PBEsol predicts that Li substituting for Si (site 2 of 3) in open-framework Si (Si24) (Cmcm) (1 in 36) has a cell parameter a of 3.749 Å, a b of 10.67 Å, a lattice parameter c of 12.58 Å, a mean distance between the dopant and its 4 nearest neighbours of 2.699 Å and a relative change in volume per atom of -2.891 %.
r²SCAN gives an Al dopant on a Si site (AlSi) in GeSiC₃ (R3̄m) (substituted fraction x = 1/8) a cell parameter a of 3.071 Å, a lattice parameter c of 38.19 Å, a mean distance between the dopant and its 3 nearest neighbours of 1.944 Å and a relative change in volume per atom of 0.781 %.